First-principles data

| Crystal | Symmetry | Case | lab value | Method | Remark | Result |
|---|---|---|---|---|---|---|
| MgHgZn2Te4 | I-42m | - | - | AM05 | - | volume 32 Å³ per atom |
| LiRuF₆ | R-3, no. 148 | - | - | r2SCAN | - | lowest optical phonon at the zone centre (negative if imaginary) 102.6 cm⁻¹ |
| Ta₂GaC MAX phase | - | - | - | HSE06 | - | volume 14 Å³ per atom |
| LiNaHgF₆ | P312, no. 149 | - | - | WC | doubtful: it includes the strain energy of another functional's geometry | energy of formation -1.7 eV per atom |
| Au₃TaSeTe₃ | R3m, no. 160 | - | - | PBEsol | - | elastic constant C13 20.48 GPa; elastic constant C33 56.64 GPa; elastic constant C44 18.78 GPa; Poisson's ratio (Hill average) 0.268; longitudinal speed of sound in a polycrystal 2.514 km/s; transverse speed of sound in a polycrystal 1.415 km/s |
| CrCu₂ScN | P4/mmm, no. 123 | - | - | HSE06 | - | calculated band gap 0.0 eV |
| PtNO₂F₆ | Cmmm, no. 65 | pressure: 6 GPa | - | r²SCAN+D3(BJ) | - | density of states within about 0.2 eV of the Fermi level 0.507 states/eV per atom; spin polarisation near the Fermi level -92.78 %; largest spin moment on one atom 0.406 μB |
| Cs₄Cu₄Te₃Se | Cm, no. 8 | uniaxial ε_[100] = -4.5%, ε_⊥ = 0 | - | evGW@r²SCAN | - | calculated band gap 2.3 eV |
| CsSr₂O₆I | R-3, no. 148 | - | - | HSE06+BSE | - | binding energy of the lowest direct exciton 1.840 eV; refractive index at 589 nm with excitons 1.841 |
| Heusler Co₂MnGa | Fm-3m, no. 225 | - | ordered moment 3 μB (L21, for Mn) | HISS | - | density of states within about 0.2 eV of the Fermi level 0.216 states/eV per atom; spin polarisation near the Fermi level 3.91 %; largest spin moment on one atom 4.205 μB |
| Cu₃Sc₃SeS₅ | P31m, no. 157 | - | - | r2SCAN | - | elastic constant C33 80.52 GPa; elastic constant C44 1.64 GPa; Poisson's ratio (Hill average) 0.448 |
| TaRhCoCu | F-43m, no. 216 | - | - | PET-OMat-S (machine-learned potential) | - | bulk modulus 220 GPa |
| Zr₃GaN | Cmcm, no. 63 | - | - | PBEsol | - | energy of formation -1.2 eV per atom |
| La₂InCuSi₂ | P-6m2, no. 187 | fixed La₂AgCuSi₂ cell | - | HSE06 | - | density of states within about 0.2 eV of the Fermi level 0.550 states/eV per atom |
| LaNi₂Ge₂ | I4/mmm, no. 139 | - | - | LDA | - | density of states within about 0.2 eV of the Fermi level 0.801 states/eV per atom |
| CsPdH₃ | P6₃/mmc, no. 194 | - | - | LDA | - | energy of formation -0.4 eV per atom |